Within r²SCAN, NbNiGe2 in P4/nmm (remark: the magnetic order is undecided) is found to have a net magnetic moment μ of 0.00 μB per atom.
In1 Nb3 O9 in P2$_1$/m was studied in r²SCAN, where its net magnetic moment μ equals 0.00 μB per atom.
Within r²SCAN+U, F1 O1 V1 in Pmn2$_1$ is found to have a net magnetic moment μ of 0.67 μB per atom.
Al4 Mo2 Y1 in I4/mmm was studied in r²SCAN, where its net magnetic moment μ equals 0.00 μB per atom.
Within HSE06+D3, rocksalt CaS in Fm$\bar{3}$m is found to have a net magnetic moment μ of 0.00 μB per atom.
Within r²SCAN+rVV10, La2SiO2 in I4/mmm is found to have a net magnetic moment μ of 0.00 μB per atom.
Within r²SCAN, Al4 Ge2 Pt1 Tb2 in I4/mmm (remark: 4f moments left out) is found to have a net magnetic moment μ of 0.00 μB per atom.
Within r²SCAN, Pd1 Ti1 Zr1 in Amm2 (remark: the magnetic order is undecided) is found to have a net magnetic moment μ of 0.09 μB per atom.
Within r²SCAN+U, Ba2 Ce1 Cu4 O8 in Cmmm is found to have a net magnetic moment μ of 0.00 μB per atom.
tarapacaite (K$_2$CrO$_4$) was studied in r²SCAN, where its net magnetic moment μ equals 0.00 μB per atom.
K1 P1 Sn1 in P6$_3$mc was studied in r²SCAN+rVV10, where its net magnetic moment μ equals 0.00 μB per atom.
tetragonal LiInO$_2$ was studied in r²SCAN, where its net magnetic moment μ equals 0.00 μB per atom.
Au2ThF8 in P-1 was studied in r²SCAN+rVV10, where its net magnetic moment μ equals 0.00 μB per atom.
Within r²SCAN+U, MnCrF5 in C2/c is found to have a net magnetic moment μ of 0.00 μB per atom.
Ba1 Te3 in P$\bar{4}$2$_1$m was studied in PBE0, where its net magnetic moment μ equals 0.00 μB per atom.
Cr1 O6 Ta1 Ti1 in P$\bar{4}$2$_1$m was studied in r²SCAN+U (remark: the magnetic order is undecided), where its net magnetic moment μ equals 0.33 μB per atom.
Within r²SCAN, As1 Cu1 Ga2 Se2 in I$\bar{4}$m2 is found to have a net magnetic moment μ of 0.00 μB per atom.
Li6 Pd12 U1 in R$\bar{3}$ was studied in r²SCAN (remark: the magnetic order is undecided), where its net magnetic moment μ equals 0.00 μB per atom.
C3 Ta2 Zr2 in C2/m was studied in r²SCAN, where its net magnetic moment μ equals 0.00 μB per atom.
Within r²SCAN, Lu1 Pt1 in Pnma is found to have a net magnetic moment μ of 0.00 μB per atom.
K2 P2 Sn1 in Ibam was studied in r²SCAN+rVV10, where its net magnetic moment μ equals 0.00 μB per atom.
Within r²SCANh, Sr2PbO4-type Cd$_2$SnO$_4$ is found to have a net magnetic moment μ of 0.00 μB per atom.
Within HSE06, Li2 Si1 Te4 Zn1 in I$\bar{4}$2m is found to have a net magnetic moment μ of 0.00 μB per atom.
Within r²SCAN, Ta2Ni3Ru3 in Pmmm (remark: the magnetic order is undecided) is found to have a net magnetic moment μ of 0.06 μB per atom.
YWB4 in Pbam was studied in HSE06, where its net magnetic moment μ equals 0.00 μB per atom.
Mg1 S3 Sc2 in P$\bar{3}$m1 was studied in r²SCAN, where its net magnetic moment μ equals 0.00 μB per atom.
Within r²SCAN, Cu2 Ge2 Tm1 in I4/mmm (remark: 4f moments left out) is found to have a net magnetic moment μ of 0.00 μB per atom.
Within r²SCAN+rVV10, TlGa(SeO4)2 in P321 is found to have a net magnetic moment μ of 0.00 μB per atom.
tau4-FeAl$_3$Si$_2$ in Pbcn was studied in r²SCAN, where its net magnetic moment μ equals 0.00 μB per atom.
Al1 B1 in R$\bar{3}$m was studied in r²SCAN, where its net magnetic moment μ equals 0.00 μB per atom.
Within GGA-PBEsol, Au1 In1 Ti6 in Pm$\bar{3}$ is found to have a net magnetic moment μ of 0.00 μB per atom.
Within r²SCAN+rVV10, Cu4 In9 La11 in Cmmm is found to have a net magnetic moment μ of 0.00 μB per atom.